GGA-PBEsol gives Rh2In3 intermetallic [P-3m1] (-2.4% uniaxial strain along [0001]) a volume per atom of 19 Å³/atom.